crystal; space group; system; theory; remark; result
gas-phase dissociative ionization e⁻ + RhCp(CO)(NMe3) → RhCp(NMe3) + CO⁺ + 2 e⁻; -; -; PBE0-D3(BJ)//ωB97X-D3(BJ); not checked against measurements; thermochemical reaction threshold ΔE(0 K) 16.28 eV
bare W(110) slab; -; "MoOCl4 adsorbed on a full inhibitor layer of acetylacetone (enol) (bound by Hacac → C5H7O2* + ½ H2; 2.7 per nm²), cell footprint 1.48 nm²"; optB88-vdW//r2SCAN+rVV10; "not checked against measurements; the adsorbed precursor is ionized, so this holds only at about one per cell"; adsorption energy of the intact molecule, negative when bound -1.69 eV
symmetric (101)[010] tilt GB in CuAl2 (θ phase) decorated with F interstitials; -; solute coverage of 1.08 nm⁻²; PBEsol; "not checked against measurements; a lower structure of the clean boundary exists"; segregation energy at the most favorable site relative to the corresponding bulk CuAl2 site, negative if segregating -0.48 eV
α-cristobalite SiO2(101) with 4.9 single silanols per nm²; -; "N atom (in C10H24MoN3; bonded to C and Mo; accepting an H bond from O; one of 2 alike) of the adsorbed product of the step O-H* + Mo(NtBu)2(NMe2)2 → O-Mo(NtBu)2(NMe2)* + HNMe2, coverage 0.61 per nm²"; HSE06 ΔSCF on r2SCAN+rVV10 geometries; "not checked against measurements; the product may have lower forms"; core-level N 1s binding-energy shift (relative to N bonded to C and Mo in gaseous Mo(NtBu)2(NMe2)2) 0.70 eV
a-InZnO (In:Zn = 1:5); -; Zn atom (bonded to 4 O at 1.88 to 2.08 Å) (the lower in coupling of 2 such), undefected host, quenched structure no. 1; r2SCAN; "such values missed their lab check; a learned potential made the glass"; "⁶⁷Zn quadrupolar coupling constant C_Q -30.0 MHz; asymmetry parameter of the nuclear quadrupole interaction 0.83"
3C-SiC; -; substitutional antimony impurity at the silicon site; HSE06 + a hydrogenic model with r2SCAN's band mass; this method missed its lab check; "(+1/0) defect level above the top of the valence band 2.19 eV; (+1/0) defect level below the bottom of the conduction band 0.04 eV"
dissociation of CHFI into CHI and F in the gas phase; -; -; CCSD(T)//ωB97X-D3(BJ); "not checked against measurements; a ground state's spin is unsure; spin-contaminated"; bond dissociation energy at 0 K 4.75 eV
displacement of 2 H2O from aqueous [In(C2H8N2)(H2O)4]³⁺ by one C2H8N2 to form [In(C2H8N2)2(H2O)2]³⁺; -; ligand, in any protonation state: ethylenediamine; PBE0-D3(BJ)/SMD//B3LYP-D4 with no outer waters; "the same calculation in ωB97M-V/SMD missed its lab check; the method's mean absolute error on like measurements is 8.8 log units"; log10 of the complex formation constant at 25 °C 16.6
anatase TiO2; I41/amd; substitutional bromine impurity at the oxygen site; HSE06; "a further charge may be stable; this method missed its lab check"; "upper limit of the stable charge-state range 7 e; lowest stable charge state 0.00 e"
wurtzite GaN with Sc on 41.7% of the cation sites; -; (0001) film at +1% biaxial strain, one quasi-random Ga28Sc20N48 cell; LDA; not checked against measurements; "cell parameter a 3.336 Å; c-axis lattice parameter 5.049 Å"
neutral Rb atom interacting with a neutral Mo atom in vacuum; -; state: lowest found, energy reference: free atoms; scalar-relativistic PBE0; not checked against measurements; "interaction energy ΔE_int at 1.4 Å 38.55 eV; interaction energy ΔE_int at 1.5 Å 26.16 eV; interaction energy ΔE_int at 1.6 Å 17.68 eV; interaction energy ΔE_int at 1.8 Å 8.312 eV; interaction energy ΔE_int at 2 Å 4.222 eV; interaction energy ΔE_int at 2.2 Å 2.142 eV"
polar orthorhombic (Pca21) ZrO2 with Lu on 3.12% of the cation sites and Ta on 3.12% of the cation sites; -; stress-free, one quasi-random Zr30LuTaO64 cell, uniform polarization reversal through the tetragonal structure; PBEsol; not checked against measurements; "barrier height for polarization switching 40.6 meV per formula unit; energy difference between the reversed and initial states at fixed dopant positions -1.1 meV per formula unit; ½ΔP on switching, c-axis component 54.3 μC/cm²"
α-GeSe; -; substitutional phosphorus impurity at the germanium site; r2SCAN+rVV10; -; "shortest P–Se bond length, q = +1 2.31 Å; displacement of P from the lattice site in charge state +1 0.36 Å; shortest P–Se bond length, q = -1 2.29 Å; displacement of P from the lattice site in charge state -1 0.76 Å"
clean NiSi(010) slab (Miller indices referred to the Pnma cell with b shortest); -; "C atom (bonded to O and W, and to Ni of the surface; one of 2 alike) of intact adsorbed W(CO)6, 0.89 nm⁻² coverage"; r2SCAN+rVV10; "the thin slab distorts; the surface is metastable, as it has a lower form; a bond of the surface opens"; "carbon–oxygen bond length 1.16 Å; carbon–tungsten bond length 2.36 Å; C(adsorbate)-Ni(surface) bond distance 1.88 Å; vertical distance above the highest heavy atom of the adsorbate-free surface 2.0 Å"
bare Ru(0001) slab; -; "reaction HfCp2Cl2 → C10H9Cl2Hf* + H* (by C-H scission; HfCp2Cl2 = dichlorobis(cyclopentadienyl)hafnium) at a full inhibitor layer of butanethiol (bound by BuSH → C4H9S* + ½ H2; 5.7 per nm²), in-plane cell area 1.57 nm², pressure of the gas 10 Pa"; transition-state theory on rev-vdW-DF2//r2SCAN+rVV10; "not checked against measurements; a surface atom is drawn up, over an unknown barrier; from a constrained structure, not a true saddle; the inhibitors move aside, over an unknown barrier; with estimated vibrations"; log10 of the surface reaction rate constant relative to the adsorbed state, k in s⁻¹, T = 250 °C -54.5
the gas-phase dissociative ionization e⁻ + GeH2Me → GeH2⁺ (as loosely held pieces) + CH3 + 2 e⁻; -; -; CCSD(T)//ωB97X-D3(BJ); not checked against measurements; thermochemical reaction threshold ΔE(0 K) 11.03 eV
(001)-oriented polar orthorhombic Hf0.5Zr0.5O2 (space group Pca2_1) between short-circuited (110)-oriented tungsten electrodes; -; 8 cation planes thick, ordered alloy, bcc W strained to fit the film, abrupt single-domain model, polarization counted from cubic fluorite, with 1/2 F added for each outermost cation at its top interface, at the top electrode; TASK on r2SCAN+rVV10 geometries; "the same calculation in r2SCAN+rVV10 missed its lab check; includes any change in the interface's bonding"; ΔφBn on switching P from pointing toward the electrode to pointing away from it -0.56 eV
reaction Ir(EtCp)(cod)* + H* → Ir(cod)* + EtCpH* on Al/Ir-terminated IrAl(110); -; EtCpH: 1-ethylcyclopentadiene, cod: 1,5-cyclooctadiene; r2SCAN+rVV10//rev-vdW-DF2; "the same calculation in rev-vdW-DF2 missed its lab check; the path may rise further; a lower path, on which other bonds change too, may exist; only an estimate, as no saddle converged"; energy barrier measured from the isolated adsorbed reactants 1.72 eV
gas-phase ligand exchange Si(CH3)3(N(CH3)2) + Al(CH3)3 → Si(CH3)4 + Al(N(CH3)2)(CH3)2; -; -; ωB97X-D3(BJ); -; "molar activation entropy from infinitely separated reactants along the singlet reaction path at 1 bar and 298 K -238.1 J/(mol K); ZPE(TS) − ΣZPE(isolated reactants) for the singlet path 16.7 kJ/mol"
diamond cubic Si; -; substitutional magnesium; HSE06; "a charge may not be stable; may be too deep"; "(−1/−2) defect level above the top of the valence band 0.92 eV; (−1/−2) defect level below the bottom of the conduction band 0.22 eV"
P on W's site in amorphous W2N; -; mean over sites; PBEsol on r2SCAN geometries; "not checked against measurements; a learned potential made the glass"; substitution energy with bulk P and bulk W as reference states -0.64 eV
gas-phase reaction [GaHMe2]2 → 2 GaHMe2; -; -; a collision-limit estimate on ωB97M(2)//PBE0-D3(BJ); not checked against measurements; "log10 of an upper bound on the high-pressure rate constant in s⁻¹ at 200 °C 8.2; log10 of an upper bound on the high-pressure rate constant in s⁻¹ at 300 °C 10.1; log10 of an upper bound on the high-pressure rate constant in s⁻¹ at 400 °C 11.4"
crystalline germanium (Fd-3m) doped to 1.4×10²¹ cm⁻³ with substitutional tellurium (3.12 atomic percent); -; regularly spaced neutral dopants, constrained to the pristine r2SCAN cell, no SO coupling, CBM assigned to the L point; r2SCAN; not checked against measurements; "rigid-band Fermi level above the CBM of the pristine host at the same electron density 0.675 eV; electronic density of states at EF from the undoped band structure, rigidly filled with the same number of conduction electrons 1.1e+22 per eV per cm³"
h-BN; P63/mmc; substitutional zinc impurity at the boron site; HSE06; "the host's gap may be too narrow; not checked against measurements"; "(0/−1) defect level above the top of the valence band 1.92 eV; (0/−1) defect level below the bottom of the conduction band 3.60 eV"